## clean (111) surface of silicon in its 2×2 adatom reconstruction, reaction Si2Cl6(g) → Si2Cl5* + Cl* (dissociative adsorption; Si2Cl5 goes to the Si rest atom and Cl to the Si adatom) at an adatom and the nearest rest atom (bare Si and bare Si), slab model with a 1.54 nm² lateral cell
r2SCAN+rVV10 results
transition-state interatomic distance of the Si–Si bond made in the reaction: 2.97 angstrom
d(Cl–Si) at the TS (bond formed): 4.42 angstrom
R(Si-Cl) in the transition-state geometry, bond broken: 2.08 angstrom
lower-bound estimate of the transition structure's imaginary frequency: 47 1/cm